Within r²SCAN+rVV10, the band of the N-C stretch of CH2 bonded to C and N (mixed with the N-C stretch of CH3 bonded to N; C-C stretch of CH3 bonded to C; the 2nd highest in wavenumber of 3 such; one mode per cell) at the reacting site before the step O-H* + O-Hf(NEtMe)3* → (O)2Hf(NEtMe)2* + HNEtMe (earlier: Hf(NEtMe)4 binds at O-H and loses NEtMe as HNEtMe) on amorphous SiO2 slab bearing 4.1 OH per square nanometer of surface (simulation cell of 1.5 nm²) (remark: not checked against measurements; one small patch, and a learned potential made the glass) is found to have an infrared intensity per cell for polarization perpendicular to the surface of 0.8 km/mol.
Within r2SCAN meta-GGA, a free-standing 3.12 nm thick (001) film of WSi2 in I4/mmm (24 atomic layers, both faces Si-terminated and cut 1.29 Å above the next W layer, 300 K, current along [010], by projection on atomic spheres) is found to have a fraction of the ballistic conductance carried by layer 7 from the top (Si) of 0.7 %, a fraction of the ballistic conductance carried by layer 8 from the top (W) of 7.3 %, a fraction of the ballistic conductance carried by layer 9 from the top (Si) of 0.6 %, a fraction of the ballistic conductance carried by layer 10 from the top (Si) of 0.8 %, a fraction of the ballistic conductance carried by layer 11 from the top (W) of 7.4 % and a fraction of the ballistic conductance carried by layer 12 from the top (Si) of 0.7 %.
the reaction Ru(PhEt)(chd)* + O* → Ru(PhEt)* + cyclo[CH(O)CH2CH2CHCHCH]* on Ru(10-15) (PhEt: ethylbenzene, chd: 1,3-cyclohexadiene) was studied in harmonic transition-state theory on RPBE//rev-vdW-DF2 (remark: a bond is so stretched that an adsorbate may be little more than its pieces; an adsorbate's ring lies on the surface, and has nearly left its metal; the saddle is only one stage's, and another may be higher; the barrier may be too low, as DFT didn't follow the whole path; the barrier may be far too high, as the path may not begin at the reactant's lowest pose; the path may not begin at the reactant's pose; DFT didn't follow the whole path; the saddle is mainly another motion than the bond's breaking), where its 200 °C forward rate constant per site at unit coverages, log10(k/s⁻¹) equals -18.6, its 300 °C forward rate constant per site at unit coverages, log10(k/s⁻¹) equals -13.2 and its 400 °C forward rate constant per site at unit coverages, log10(k/s⁻¹) equals -9.3.
Within PBE0-D3(BJ)/SMD//B3LYP-D4, HCl attack on the Hf-O bond of the cluster Hf(OH)3-OY(OH)2(H2O) representing doped or mixed HfO2, aqueous phase (route starting with metal binding of the new group, in 1 M pre-associated etchant with 3 extra explicit solvent waters) (remark: this method missed its lab check; includes the metal's uptake of water; the metal may hold too few waters; forms with a further bridge, which can be much lower, were left out) is found to have a Gibbs energy ΔG of the post-reactive complex relative to the reactants at infinite separation (25 °C) of -108.2 kJ/mol.
monoclinic Hf0.5Zr0.5O2, space group P21/c, doped with holmium (18.8% of cation sites) and containing 4.69% compensating oxygen vacancies (no applied stress, one SQS realization with cell contents Hf13Zr13Ho6O61) was studied in DFT (PBEsol), where its average low-frequency dielectric constant at constant strain equals 18.5, its lowest eigenvalue of the clamped static dielectric tensor equals 16.3, its intermediate principal static dielectric constant at constant strain equals 19.0 and its maximum principal static dielectric constant, strain-clamped equals 20.1.
Within B3LYP-D4/C-PCM, the second transition state in the aqueous oxidation of the Ge-Si bond of GeH3-SiH3 (a cluster model of SiGe) by H2O2 with NH3 (3 further explicit waters, etchant at 1 mol/L, its parts already together, multistep oxidation; at this point: Ge-O forms, Ge-Si breaks, O-O breaks and H transfer) is found to have an interatomic distance r(Ge-Si) for the bond to the departing group of 2.575 Å, a modulus of the imaginary frequency ωi of 374 1/cm, a bond-forming Ge–O distance of 2.699 Å and an angle between the forming bond and the leaving-group bond of 39 °.
Within HSE06 hybrid DFT, the (Li_{Mg} + N_{O}) complex in MgO (charge +1, spin 1/2, about C1 symmetry, nucleus: O with 1 N at 1.44 Å, 1 Li at 1.92 Å and 3 Mg at 1.99 to 2.28 Å, 1.44 Å from the atom with the most spin) (remark: this charge is never the stable one) is found to have an isotropic part of the ¹⁷O hyperfine tensor of -14.8 MHz, an anisotropic ¹⁷O hyperfine coupling constant b (A∥ = a + 2b) of -26.8 MHz, a nuclear quadrupole coupling constant of ¹⁷O of -13.4 MHz, a quadrupolar asymmetry parameter ηQ of 0.40, a N↑ − N↓ in the atom's Voronoi cell of 0.141 electrons and a s-orbital spin population in the atom's PAW sphere of 0.003 electrons.
Within harmonic transition-state theory on optB88-vdW//rev-vdW-DF2, the reaction AlHCl2* → AlHCl* + Cl* on Al/Cu-terminated θ-CuAl2(101) (remark: the same calculation in rev-vdW-DF2 missed its lab check on barriers) is found to have a log10 of the rate constant of the forward reaction in s⁻¹ at 200 °C of 12.3, a log10 of the rate constant of the forward reaction in s⁻¹ at 300 °C of 12.5, a log10 of the rate constant of the forward reaction in s⁻¹ at 400 °C of 12.7, a log10 of the reverse rate coefficient in s⁻¹ per surface site at 300 °C, for unit coverages of the reacting species of 11.8 and a log10 of the reactive sticking coefficient at 300 °C of 0.0.